WC predicts that Ga2IrCr (Fm-3m, No. 225) has a theoretical band-gap energy of 0.00 eV.

HISS predicts that Sn2STe (Pmc21, No. 26) has a theoretical band-gap energy of 0.68 eV.

rev-vdW-DF2 gives AlSCl (P3m1) a theoretical band-gap energy of 3.70 eV.

HSE06 gives Sn2Ir2Ba(0 1 0) (Fddd, No. 70) (8.6 Å film) a theoretical band-gap energy of 0.00 eV.

r2SCAN+D3(BJ) predicts that a nanosheet of MoWSSe3 (P21/m, No. 11) (2 layers) has a theoretical band-gap energy of 1.31 eV.

GW (G0W0@PBEsol) predicts that AuBa2Sb(1 1 0) (Fm-3m, No. 225) (8.6 Å film) has a theoretical band-gap energy of 1.12 eV.

r2SCAN predicts that anatase titanium(IV) oxide (I41/amd, No. 141) has a theoretical band-gap energy of 2.53 eV. Experimentally, it has a band gap of 3.2 eV (anatase, bulk value).

HSE06 predicts that Au2ScMg(1 1 0) (Fm-3m, No. 225) (9.3 Å film) has a theoretical band-gap energy of 0.00 eV.

HSE12 gives Ni5PtPdCo2 (Cm, No. 8) (remark: doubtful: the cell isn't fully relaxed) a theoretical band-gap energy of 0.00 eV.

HSE12 gives BiTi4N2S (P-6m2, No. 187) a theoretical band-gap energy of 0.00 eV.

HSE06 predicts that Sn2Pd8Pt(0 0 1) (Immm, No. 71) (5.9 Å film) has a theoretical band-gap energy of 0.00 eV.

HSE06 predicts that the (001) surface of CaSnS2 (P4/nmm) (11.4 Å film) has a theoretical band-gap energy of 1.37 eV.